First-principles data

Compound & Symmetry & System & Functional & Remark & Isotropic ⁶⁹Ga hyperfine coupling a [MHz] & Axial ⁶⁹Ga hyperfine coupling b (A∥ = a + 2b) [MHz] \\
\hline
wurtzite GaN & No. 186 & Mn–vacancy defect pair (Mn$_{Ga}$–Va$_{Ga}$), charge +2, spin 5/2, about Cs symmetry, nucleus: Ga with 4 N at 1.93 to 1.94 Å, 4.53 Å from the atom with the most spin, mean of 2 alike & DD-PBE0 on HSE06 geometries & a state with opposed spins is lower; the ground state is unsure; the isotropic part lacks core polarization & -20.6 & -0.22 \\
cubic GaAs & - & Au-for-Ga substitution (Au$_{Ga}$), charge 0, spin 1, about C3v symmetry, nucleus: Ga with 4 As at 2.43 to 2.45 Å, 4.12 Å from the atom with the most spin, mean of 3 alike & r2SCAN on HSE06 geometries & the ground state is unsure; sensitive to the k-mesh; rough, as it's sensitive to the k-mesh; the isotropic part lacks core polarization; in a test radical the isotropic part was over 25% off the all-electron value & -13.6 & -0.39 \\